Compound	Space group	System	Method	Remark	Result
W6Mo	No. 69	(100) surface, 7.9-Å-thick slab	mBEEF	doubtful: it includes the strain energy of another functional's geometry	γ_surf 3.95 J m⁻²
ZrCoGe	No. 62	(001) surface, 10.7-Å-thick slab	PBEsol	-	work function 3.57 eV
PdCuGa	No. 107	(100) surface, 4.6-Å-thick slab	BEEF-vdW	doubtful: it includes the strain energy of another functional's geometry	γ_surf 1.22 J m⁻²
Cd2Zn2S3Se	No. 160	-	HSE06	-	calculated width of the largest electronic gap close to E_F 2.224 eV; calculated highest occupied to lowest unoccupied eigenvalue gap 2.224 eV
YAgS2	No. 12	(110) surface, 11.5-Å-thick slab	HSE06	-	calculated min. direct gap 3.269 eV
pašavaite (Pd3Pb2Te2)	-	neutral Pd vacancy (V_Pd) (9-fold site), 28 atoms per supercell	HSEsol	-	electronic DOS in a window of about ±0.4 eV centered on the Fermi energy 0.263 states/eV per atom
Ga2Al2NP3	No. 156	(11-20) surface, 5.5-Å-thick slab	SCAN+rVV10	-	electron affinity (EA) 4.27 eV
FeCo3Ni2	P3m1	(11-20) surface, 4.9 Å film	PBEsol	-	electronic DOS in a window of about ±0.2 eV centered on the Fermi energy 1.293 states/eV per atom; spin polarisation of the electronic states near the Fermi level -71.65 %; max. atomic spin moment m_s 2.921 μ_B